Calculated properties

Q: What does PBEsol give for tetragonal PtRh2Ru (space group #123)?
A: The volume is 13.8 Å³ per atom.

Task: estimate the AM05 result for Ba3MoO6 (space group C2/m) (+1.5% biaxial strain in the (001) plane).
Answer: theoretical energy band gap 2.02 eV

Task: estimate the mBEEF result for trigonal V2NbSiC4 (space group #156).
Answer: near-Fermi-level density of states (DOS, window half-width ≈ 0.2 eV) 0.564 states/eV per atom

Task: estimate the r²SCAN result for rhombohedral In3Ba2Ge (space group #166) (remark: without LO-TO splitting).
Answer: highest-frequency Γ mode without LO–TO splitting 151 cm-1

Q: What does PBEsol give for cubic InCu4La (space group #216)?
A: The isotropic aggregate VP is 4.288 km s⁻¹, the isotropic aggregate VS is 2.143 km s⁻¹ and the Debye temperature from elastic constants is 283.0 K.

Q: What does PET-OMAD-S (machine-learned potential) give for rhombohedral ZrAg3Y3Te8 (space group #166)?
A: The bulk elastic modulus is 47 GPa.

Task: estimate the PBEsol result for In4AlAs5 (space group I-4m2).
Answer: lowest optical-branch frequency at the BZ center (negative for an imaginary mode) 43.16 cm-1, lattice thermal conductivity (κxx + κyy + κzz)/3 at 300 K 13.41 W/mK, κL (⊥ c, 300 K) 15.27 W/mK and average κL at 300 K (isotopically pure) 13.43 W/mK

Task: estimate the LDA result for Fe2Co (space group I4/mmm) (at 4 GPa).
Answer: net magnetization 2.28 μB per atom

Task: estimate the PET-MAD-S 1.6+D3(BJ) (machine-learned potential) result for Sc2AlN3 (space group I4/mmm).
Answer: lowest optical-branch frequency at the BZ center (negative for an imaginary mode) 121.8 cm-1

Q: What does r²SCAN give for trigonal K3ClBr2 (space group #164)?
A: The a-axis lattice constant is 4.597 angstrom, the c-axis lattice parameter is 11.27 angstrom, the density ρ is 2.516 g/cm^3, the average nearest-neighbour interatomic distance is 3.235 angstrom, the shortest center-to-vertex distance in the Cl coordination polyhedron is 3.183 angstrom and the maximum distance from Cl to its first-shell neighbors is 3.183 angstrom.

Experimentally, AlCuS2 (chalcopyrite, I-42d) has a density of 3.47 g/cm³.
Task: estimate the PBEsol result for monoclinic AlCuS2 (space group #5).
Answer: density ρ 3.184 g/cm^3, average nearest-neighbour interatomic distance 2.167 angstrom, a-axis lattice constant 8.176 angstrom, lattice parameter b 9.497 angstrom, c-axis lattice parameter 5.797 angstrom and conventional-cell β 134.2 °

Q: What does HSE06 give for tetragonal InCuAg (space group #107)?
A: The theoretical energy band gap is 0.00 eV.